bixbyite In2O3 in Ia-3, vacancy of In, charge -3, on the In site with 6 O at 2.18 Å, atom: O with 3 In at 2.04 to 2.13 Å, 2.5 Å from the defect; PBEsol ΔSCF on r2SCAN geometries (remark: such values missed their lab check); O 1s binding energy shift with respect to the pristine bulk -1.70 eV
β-PbF2(111), reaction Pb(acac)* + F* → Pb vacancy + PbF(acac)(g) at a top Pb atom (originally bonded to 7 F), 1.35 nm² cell; RPBE//r2SCAN+rVV10 (remark: not checked against measurements; the vacancy's form may be peculiar to r2SCAN+rVV10); energy change on desorption of the etch product 1.19 eV
the reaction SiH3OC(CH3)(CHC(CH3)(O))* → acac* + SiH3* on Ir(111), acac: acetylacetonate; rev-vdW-DF2 (remark: not checked against measurements; a lower, chelated state may have been missed); ΔE_rxn (species adsorbed separately) -0.54 eV
AlScAu2 in Fm-3m, cell and coordinates from the r²SCAN meta-GGA; DFT-HSE06; Fermi velocity averaged over the Fermi surface 9.33 ×10⁵ m/s
amorphous In-Ga oxide (In:Ga = 3:1), In atom (with a share of the trapped electrons; neighbours O at 2.11, 2.12 and 2.13 Å; nearest metal Ga at 2.59 Å; 3.33 Å from the defect) at interstitial H (charge -1; as a hydroxyl; nearest metals Ga at 2.5 Å, In at 2.6 Å, In at 2.9 Å, Ga at 3.0 Å and In at 3.1 Å); DFT-r2SCAN (remark: not checked against measurements; a learned potential made the glass; metals trap two of the electrons, and in HSE06 such forms are almost never as stable as charge +1; without the cell's charged background, about 0.2 eV higher per unit of positive charge; with the core hole its sign may differ); initial-state indium 1s core-electron binding energy minus its mean value in the film without defects 0.14 eV; initial-state chemical shift of the In 1s XPS binding energy from the same atom's defect-free value -0.40 eV
monoclinic HfO2 in P21/c, interstitial H, charge 0, spin 1/2, about C1 symmetry, nucleus: O with 3 Hf at 2.05 to 2.14 Å and 1 H at 2.18 Å, 2.18 Å from the atom with the most spin; r2SCAN on HSE06 geometries (remark: this charge is never the stable one); ¹⁷O quadrupole coupling constant -0.58 MHz; atomic spin population (Voronoi partitioning) 0.026 electrons
tantalum–bismuth neutral-atom pair in isolation, lowest electronic state found, head-on collision, vs. center-of-mass energy; scalar-relativistic PBE0 (remark: not checked against measurements; lacks spin-orbit coupling, which matters here); turning-point distance for a collision energy of 1 eV 2.078 Å; turning-point distance for a collision energy of 3 eV 1.997 Å; turning-point distance for a collision energy of 10 eV 1.826 Å; turning-point distance for a collision energy of 30 eV 1.592 Å; turning-point distance for a collision energy of 100 eV 1.300 Å
diamond (carbon), Te(C) defect, 1E20 defects/cm3, defect charge -1 e, 1 unpaired e⁻, Te relaxed away from the ideal site, free-carrier scattering not included; PBEsol (partly with r2SCAN force constants) + T-matrix and Boltzmann transport (remark: the same calculation in r2SCAN missed its lab check on dopants that give free carriers; leaves out scattering by the defect's spin or reorientation; from a small supercell, whose images affect the defect strongly); lattice thermal conductivity at room temperature with defect scattering from the mass difference only 521 W/(m·K); lattice thermal conductivity κ_L at room temperature including only the force-constant perturbation of the defect 622 W/(m·K)